Computed values

compound	space group	theory	formation enthalpy [eV atom⁻¹]
olivine-type Mn2SiS4	Pnma	r2SCAN	-0.98